compound	system	theory	remark	result
pristine W(110)	reaction C5H7N2* + H2 → IMe + H* at a full inhibitor layer of 1,3-dimethylimidazol-2-ylidene (bound by IMe → C5H7N2* + ½ H2; 3.4 per nm²), in-plane cell area 1.48 nm²	RPBE//r2SCAN+rVV10	r2SCAN+rVV10 missed its lab check on layers' densities and losses; the saddle may be that of another motion	surface reaction barrier starting from the adsorbed state 0.69 eV; apparent barrier (transition state vs. separated reactants) 0.71 eV; highest energy barrier from a minimum lying on the path itself 1.04 eV
amorphous SiO2 with 4.1 OH/nm²	bis(ethylcyclopentadienyl)ruthenium adsorbed on a full inhibitor layer of (dimethylamino)dimethyl(3,3,3-trifluoropropyl)silane (bound by SiMe2(C2H4CF3)(NMe2) + H* → SiC5H10F3* + C2H7N; 2.1 per nm²), 1.45 nm² surface unit cell, gas-phase pressure of 10 Pa	transition-state theory on optB88-vdW//r2SCAN+rVV10	not checked against measurements; one patch of a glass that a learned potential made; the slab has a lower form; with estimated vibrations	log10 θeq of the intact molecule at 250 °C, neglecting reactions -4.7
Si0.5Ge0.5(100) with Si-OH and Ge-H on every dimer, zigzagging between the two sides of the row	inhibitor layer of butanethiol (bound by BuSH → C4H9S* + H*, opening a bond of the surface), in-plane cell area 1.22 nm²	ωB97M-V//r2SCAN+rVV10	r2SCAN+rVV10 missed its lab check on layers' densities and losses; one more molecule would fit; this layer may not form	full-layer coverage, until sites run out or further molecules gain over 0.5 eV less than the first 1.6 molecules per nm²
TiN(100) (clean surface)	tris(methylcyclopentadienyl)yttrium adsorbed on a full inhibitor layer of butanethiol (bound by BuSH → C4H9S* + ½ H2; 5.6 per nm²), in-plane cell area 1.78 nm²	transition-state theory on optB88-vdW//r2SCAN+rVV10	not checked against measurements; its electronic state is in doubt; the reference layer relaxed to a lower form; with estimated vibrations	common logarithm of k_des in s⁻¹ for the molecularly adsorbed species leaving intact at 150 °C 10.5; common logarithm of k_des in s⁻¹ for the molecularly adsorbed species leaving intact at 250 °C 12.0; common logarithm of k_des in s⁻¹ for the molecularly adsorbed species leaving intact at 350 °C 13.0
pristine Ru(10-10)	reaction Hf(NMe2)4 → Hf(NMe2)3* + NMe2* (Hf(NMe2)4 = tetrakis(dimethylamido)hafnium), in-plane cell area 0.92 nm²	r2SCAN+rVV10	crowded by its periodic images; r2SCAN+rVV10's magnetism here may be an artefact	net Bader charge of the reacting Hf atom at the TS 2.13 e; net Bader charge of the reacting N atom at the TS -1.07 e
amorphous Si3N4 with surface densities of 4.3 NH2 and 4.3 NH per nm²	reaction N-H* + HfCl4 → N-HfCl3* + HCl at a full inhibitor layer of phenol (bound by phenol → C6H5O* + H*; 1.7 per nm²), in-plane cell area 1.16 nm²	r2SCAN+rVV10	one patch of a glass that a learned potential made; the slab has a lower form	net Bader charge of the reacting H atom at the TS 0.34 e; net Bader charge of the reacting Hf atom at the TS 2.52 e; net Bader charge of the reacting Cl atom at the TS -0.35 e
amorphous HfO2 with 6.7 OH per nm²	reaction O-H* + HfCl4 → O-HfCl3* + HCl at a full inhibitor layer of hexafluoroacetylacetone (enol) (bound by Hhfac + OH* → C5HO2F6* + H2O; 2.5 per nm²), less one molecule per cell,, 1.19 nm² cell, gas at 10 Pa	transition-state theory on optB88-vdW//r2SCAN+rVV10	not checked against measurements; one patch of a glass that a learned potential made; the reference layer relaxed to a lower form; with estimated vibrations	Arrhenius activation energy referenced to the adsorbed state at 250 °C 0.55 eV; log10 k_fwd (k_fwd in s⁻¹, adsorbed reactant) at 250 °C 7.8; log10 of the rate constant of the reverse reaction in s⁻¹ at 250 °C 10.3; Arrhenius-form activation energy for release of the gaseous product from the surface at 250 °C 0.51 eV; common logarithm of k_des in s⁻¹ for the volatile product at 250 °C 9.3; log10 γ (γ = reaction probability per collision) at 250 °C 0.0
amorphous Ta2O5 surface with 4.7 OH per nm², after Mo(C6H6)2 adsorption via H transfer from O-H* to a C6H6 ligand, giving O-Mo(C6H6)(C6H6·H)*	H2 adsorbed, 1.27 nm² surface unit cell, gas-phase pressure of 10 Pa	transition-state theory on r2SCAN+rVV10	not checked against measurements; one patch of a glass that a learned potential made; the slab has a lower form	log10 θeq of the intact molecule at 250 °C, neglecting reactions -7.5
amorphous Al2O3 with 7.2 OH/nm²	reaction O-H* + RuO4 → O-RuO3(OH)*, in-plane cell area 1.11 nm²	r2SCAN+rVV10	one patch of a glass that a learned potential made; the slab has a lower form	H–O separation at the saddle point for the bond that forms 1.01 angstrom; Ru–O separation at the saddle point for the bond that forms 2.81 angstrom; O–H separation at the saddle point for the bond that breaks 1.60 angstrom; lower bound on the imaginary frequency of the transition state 180 cm⁻¹; ZPE correction to the transition-state energy, relative to the separated reactants 0.00 eV
pristine Mo(110)	reaction Mo(CO)6 → Mo(CO)5* + CO* at a full inhibitor layer of octylphosphonic acid (bound by OctPO3H2 → PC8H18O3* + ½ H2; 5.9 per nm²), less one molecule per cell,, 1.54 nm² surface unit cell, gas-phase pressure of 10 Pa	transition-state theory on r2SCAN+rVV10	not checked against measurements; from a constrained structure, not a true saddle; other bonds change too; the final products' energy is unknown; the inhibitors move aside, over an unknown barrier; the reference layer relaxed to a lower form; the top may be a constrained point on the way into the layer; with estimated vibrations	base-10 logarithm of the per-site net rate in s⁻¹ at 150 °C, assuming no competing reactions -41.8; base-10 logarithm of the per-site net rate in s⁻¹ at 250 °C, assuming no competing reactions -34.5; base-10 logarithm of the per-site net rate in s⁻¹ at 350 °C, assuming no competing reactions -29.5
bare cubic TaN(100), distorted	reaction Ru(EtCp)(dmpd) → Ru(EtCp)* + dmpd* (Ru(EtCp)(dmpd) = (2,4-dimethylpentadienyl)(ethylcyclopentadienyl)ruthenium), 1.54 nm² cell, gas at 10 Pa	transition-state theory on r2SCAN+rVV10	this method missed its lab check on sticking probabilities; a higher saddle may lie on the way; a structure isn't fully relaxed; an unconfirmed saddle; crowded by its periodic images; its electronic state is in doubt; the adsorbed molecule has a nearly broken bond; the ideal slab's distortion is peculiar to this cell; with estimated vibrations	log10 A (s⁻¹), reaction from the adsorbed state, 250 °C 13.4; log10 k_fwd (k_fwd in s⁻¹, adsorbed reactant) at 250 °C -4.4
Cu2O(100) with 5.6 bridging OH per nm² (a model of copper's native oxide), carrying the product of O-H* + Mo(NtBu)2(NMe2)2 → O-Mo(NtBu)2(NMe2)* + HNMe2	reaction Mo(NtBu)2(NMe2)* + H2 → MoH(NtBu)(NHtBu)(NMe2)*, 1.43 nm² surface unit cell, gas-phase pressure of 10 Pa	transition-state theory on rev-vdW-DF2//r2SCAN+rVV10	not checked against measurements; a higher saddle may lie on the way; with estimated vibrations	log10 k_fwd (k_fwd in s⁻¹, adsorbed reactant) at 250 °C 3.3
amorphous MoO3 with 4.1 OH per nm² (a model of molybdenum's native oxide)	reaction O-H* + MoCl5 → O-MoCl4* + HCl at a full inhibitor layer of pyridine (bound by pyridine → C5H4N* + H*; 2.0 per nm²), less one molecule per cell,, 1.46 nm² cell	r2SCAN+rVV10	not checked against measurements; a structure isn't fully relaxed; its electronic state is in doubt; one patch of a glass that a learned potential made	reaction energy with the products still adsorbed, referenced to the separated reactants -1.42 eV
amorphous InGaZnO4 with 6.9 OH/nm²	tricarbonyl(trimethylenemethane)ruthenium adsorbed on a full inhibitor layer of aniline (bound by aniline + OH* → C6H6N* + H2O; 4.3 per nm²), less one molecule per cell,, in-plane cell area 1.16 nm²	transition-state theory on rev-vdW-DF2//r2SCAN+rVV10	not checked against measurements; one patch of a glass that a learned potential made; the slab has a lower form; with estimated vibrations	common logarithm of k_des in s⁻¹ for the molecularly adsorbed species leaving intact at 150 °C 12.1
bare β-Mo2N(001)	reaction Hf(NMe2)4 → Hf(NMe2)3* + NMe2* (Hf(NMe2)4 = tetrakis(dimethylamido)hafnium), 1.44 nm² surface unit cell, gas-phase pressure of 10 Pa	transition-state theory on rev-vdW-DF2//r2SCAN+rVV10	this method missed its lab check on sticking probabilities; its electronic state is in doubt; r2SCAN+rVV10's magnetism here may be an artefact; the saddle may be that of another motion; the slab has a lower form; with estimated vibrations	log10 k_fwd (k_fwd in s⁻¹, adsorbed reactant) at 250 °C 6.3
amorphous WO3, OH coverage 4.1 nm⁻² (native WOx model)	reaction [C4H9O3P]H* + Hf(NMe2)4 → [C4H9O3P]Hf(NMe2)3* + HNMe2 (Hf(NMe2)4 = tetrakis(dimethylamido)hafnium) at a full inhibitor layer of butylphosphonic acid (bound by BuPO3H2 + OH* → PC4H10O3* + H2O; 1.4 per nm²), in-plane cell area 1.46 nm²	rev-vdW-DF2//r2SCAN+rVV10	not checked against measurements; from a constrained structure, not a true saddle; may be too low, as electrons probably enter the slab's coarsely sampled conduction band; one patch of a glass that a learned potential made; the true top may be higher	apparent barrier (transition state vs. separated reactants) -1.30 eV